First-principles data

formula; symmetry; case; functional; vacuum work function [eV]
tetragonal V₂Ru; I4/mmm; (116) surface plane; r²SCAN; 4.07
orthorhombic MgCuGa₂; Cmcm; (131) surface plane; r²SCAN; 4.16
Ca3ZnO; Pm-3m; (210) surface; PBEsol; 2.85
rhombohedral Ti₂Mo₄CoAl; R3̄m; (112̄0) surface plane; r²SCAN; 4.56
monoclinic Y₂Sc₃O₇; C2/m; (311̄) surface plane; r²SCAN; 2.21
cubic V₂MoRu; Fm3̄m; (110) surface plane; r2SCAN+rVV10; 4.77
Re3Pt4; P63/m; (10-11) surface; r²SCAN; 4.97
CaNi2Zn3; P6/mmm; (21-30) surface, no spin; r²SCAN; 3.39
tetragonal Rh₂ZnTe; P4/nmm; (001) surface plane; r²SCAN; 4.50
orthorhombic LaRuOsSi₂; Cmme; (100) surface plane; r²SCAN; 2.02
NaTi2TaC2O2; R-3m; (01-18) surface; r²SCAN; 2.82
Mg2PtCu3; R-3m; (21-31) surface; r²SCAN; 3.87
V4SiC3; P63/mmc; (10-10) surface; r²SCAN; 4.19
Th2Tc2CoNiSi4; Ibam; (001) surface; r²SCAN; 2.73
orthorhombic ZrGeSi; Cmcm; (010) surface plane; r²SCAN; 4.19
cubic HfPdAuIn; F4̄3m; (110) surface plane; r²SCAN; 4.36
orthorhombic Ti₄Ru₃Pt; Pmmm; (112) surface plane; r²SCAN; 4.48
orthorhombic HfGeSi; Cmcm; (001) surface plane; r²SCAN; 4.23
CaCu5-type YCu₅; -; (202̄1) surface plane; r²SCAN; 3.81
cubic AsTe; Fm3̄m; (210) surface plane; r2SCAN+rVV10; 4.44
trigonal Ti₃C; P3̄m1; (101̄3) surface plane; PBEsol; 4.04
trigonal Sc₂HfN₃; P3̄m1; (101̄2) surface plane; r2SCAN+rVV10; 2.08
MgHf4Nb6Pb4C8; P2/m; (001) surface; r²SCAN; 3.99
orthorhombic Ca₃Pd₁₅Ag₂; Cmmm; (601) surface plane; r²SCAN; 4.10